N12 gives Co substituting for Sc in YScO3 in Pnma (1 in 8) (remark: doubtful: it includes the strain energy of another functional's geometry) an energy of substitution of 6.46 eV.
r2SCAN+SOC predicts that Ag on the Mg site in cubic BaInMgSr in F-43m (1-in-8 replacement) (remark: doubtful: it includes the strain energy of another functional's geometry) has an energy of substitution of -0.21 eV.
r2SCAN+SOC gives Ga substituting for Si in HfSiC2 in P-4m2 (1 in 8) (remark: doubtful: it includes the strain energy of another functional's geometry) an energy of substitution of 0.96 eV.
HSE predicts that In substituting for Ge in wurtzite-stannite Cu2HgGeS4 in Pmn21 (1 in 4) has an energy of substitution of 0.37 eV.
HSE gives a (100)-cut slab of dinickel silicide (~8 Å thick) an electronic density of states near the Fermi level (within about 0.2 eV) of 0.183 states/eV per atom.
r²SCAN gives orthorhombic CaCdPd in Pnma a length of lattice vector a of 7.272 angstrom, a lattice constant b of 4.332 angstrom and a c of 8.499 angstrom.
HSE06+D3(BJ) predicts that a sheet of Hf2TaSe6 in R-3 (1 layer) has a calculated energy band gap of 0.00 eV.
HSE gives the (110) surface of TaNbSi in Fmmm (4.4 Å film) a workfunction of 4.00 eV.
HSE gives tetragonal As4Cd2Li4MgZn in I-42m an average electron effective mass of 0.10 m_0.
PET-OMat-S (machine-learned potential) gives trigonal AgCu2In2Ni in P3m1 an elastic constant C44 of 24.47 GPa, a νH of 0.370, a polycrystalline P-wave velocity of 3.892 km/s, a transverse elastic wave velocity in the polycrystal of 1.769 km/s and a θD from elastic constants of 236.7 K.
PET-OMat-S (machine-learned potential) gives tetragonal HfN8Nb2Ti5 in I4/mmm a bulk modulus K of 272 GPa.
vdW-DF2 gives a neutral vacancy on the Se sublattice in monoclinic InNaSeTe in Cc (32-atom simulation cell) a calculated width of the largest electronic gap close to EF of 1.324 eV and a calculated E_gap (HOMO-LUMO) of 1.324 eV.
HISS+SOC gives a rhombohedral S2SeTe2Zn5(11-20) slab in R3m (4.0 Å thick film) a calculated min. direct gap of 3.859 eV.
HSE predicts that TiVPd4 in C2/m has a calculated energy band gap of 0.00 eV.
HSE predicts that a neutral vacancy on the N sublattice in rhombohedral C3N2Zr5 in R-3m (40-atom cell, chemical potentials of the pure elements) (remark: doubtful: it includes the strain energy of another functional's geometry) has an energy of formation of 3.14 eV.
HSE gives Y6GaBi2 in P31m an electronic density of states near the Fermi level (within about 0.4 eV) of 0.996 states/eV per atom.
GGA-PBEsol predicts that a neutral Sb vacancy in La5Si2Sb in Fmmm (32-atom cell, from the pure elements) has an energy of formation of 3.76 eV.
HSEsol gives Rb2Ni3S4 in Fmmm a calculated width of the largest electronic gap close to EF of 2.198 eV and a calculated E_gap (HOMO-LUMO) of 2.198 eV.
HISS gives an orthorhombic Hf5Zn(010) slab in Cmmm (19.4 Å thick film) an electronic density of states near the Fermi level (within about 0.2 eV) of 0.802 states/eV per atom.
r²SCAN predicts that Se substituting for P (site 2 of 2) in In8N3P2As3 in Pm (1 in 4) has a calculated E_gap (HOMO-LUMO) of 0.000 eV.
r²SCAN predicts that S on the O site (6-fold site) in orthorhombic BaO6PbTa2 in Cmmm (1-in-18 replacement) has an energy of substitution of 4.02 eV.
r²SCAN gives a neutral Zr self-interstitial in orthorhombic C3Si2Zr in Pmm2 (24-atom cell, chemical potentials of the pure elements) an energy of formation of 2.32 eV.
HSE gives a neutral vacancy on the As sublattice (site 1 of 2) in monoclinic As6La5Y in C2/m (36-atom cell, chemical potentials of the pure elements) (remark: doubtful: it includes the strain energy of another functional's geometry) an energy of formation of 3.53 eV.
BLYP predicts that LaTa2Ir2 in I4/mmm (remark: doubtful: it includes the strain energy of another functional's geometry) has an enthalpy of formation of -0.72 eV/atom.
LDA predicts that the (001) surface of InAlSe2 in C2/c (9.8 Å film) has an ionisation energy of 5.20 eV.
GGA-PBEsol predicts that Br on the O site (4-fold site) in orthorhombic lanthanum titanium trioxide in Pnma (1-in-24 replacement) has an electronic density of states near the Fermi level (within about 0.4 eV) of 0.485 states/eV per atom.
GGA-PBEsol gives the (100) surface of WCo2Pt in I-4m2 (7.3 Å film) an electronic density of states near the Fermi level (within about 0.2 eV) of 1.198 states/eV per atom, a spin polarisation in the vicinity of the Fermi level of -30.88 % and a maximum spin magnetic moment on a single atom of 1.165 μB.
r2SCAN+SOC predicts that an orthorhombic GaNiV4(100) slab in Cmmm (7.8 Å thick film) (remark: doubtful: it includes the strain energy of another functional's geometry) has an E_surf of 2.45 J/m2.
GGA-PBEsol predicts that a monoclinic copper antimony disulphide(110) slab in C2/c (9.8 Å thick film) has an ionisation energy of 4.78 eV. When CuSbS2 (Pnma) is measured, the ionisation energy is 4.98 eV (surface cleaned in vacuo, no thermal treatment, Sb- and S-rich surface, XPS).
r²SCAN gives Fe on the Al site in monoclinic AlAs3In2 in P21 (1-in-4 replacement) a length of lattice vector a of 4.206 angstrom, a lattice constant b of 6.908 angstrom, a c of 11.10 angstrom, a mean dopant–neighbour distance over the 4 closest atoms of 2.447 angstrom and a relative change in volume per atom of -0.135 %.
GGA-PBEsol gives a cubic CoPtZn2(110) slab in Fm-3m (6.2 Å thick film) an electronic density of states near the Fermi level (within about 0.2 eV) of 1.087 states/eV per atom and a maximum spin magnetic moment on a single atom of 1.252 μB.
GGA-PBEsol predicts that Pb2GeO4 in Fddd has a volume of 16.1 Å³/atom.